the reaction IrCp(CO)2* → Ir(CO)2* + (Cp)* on Ir(211) precovered with 7.7 O per nm², 1.82 nm² cell by harmonic transition-state theory on rev-vdW-DF2 (remark: this method missed its lab check on clean surfaces' barriers; the barrier may be too high, as the path starts above the reactants' lowest state; no saddle was found on the path; may be too fast, as any rise to the separated fragments isn't counted) => log10 of the reactive sticking probability at 300 °C, assuming no blocking by the layer 0.0
SiH<sub>3</sub>Cl* → SiH<sub>2</sub>Cl* + H* on Si-terminated IrSi(011) (b < a < c) with 8.9 Cl nm⁻² preadsorbed, slab area 1.57 × 10⁻¹⁴ cm² per cell by harmonic transition-state theory on RPBE//rev-vdW-DF2 (remark: the saddle has no imaginary mode on a rigid slab; any barrier to entering the layer is left out; DFT didn't follow the whole path) => log10 of the reactive sticking probability at 300 °C, assuming no blocking by the layer -20.3